Computed values

tetragonal Al5RhZr (P4/mmm), neutral Rh vacancy defect, 28-atom cell, chemical potentials of the pure elements | SevenNet-0 (machine-learned potential) | formation energy: 3.1 eV
Nb8Fe (Fmmm), (001) surface, 6.8 Å film | HSEsol (remark: doubtful: it includes the strain energy of another functional's geometry) | surface energy: 2.3 J/m²
(100) tetragonal Zn2Rh2Y surface (P4/mbm), 10.8 Å thick layer | HISS (remark: doubtful: it includes the strain energy of another functional's geometry) | surface energy: 1.9 J/m²
rhombohedral SnLiS2 (R-3m) | r2SCAN+SOC | calculated band gap: 0.0 eV
orthorhombic Cd7ZnS2Se4Te2 (Imm2) | r2SCAN | formation energy: -0.7 eV per atom
(11-20) hexagonal SnZnBa surface (P6_3/mmc), 4.6 Å thick layer | HSE06 (remark: doubtful: this k-mesh is coarse for a metal) | ionization energy: 3.2 eV
Y2PtN2 (I4/mmm), neutral Pt interstitial, 25-atom cell | PBEsol | density of states within about 0.4 eV of the Fermi level: 0.180 states/eV per atom
orthorhombic Al2Mo3W3 (Pmm2) | HSE03 | density of states within about 0.4 eV of the Fermi level: 0.366 states/eV per atom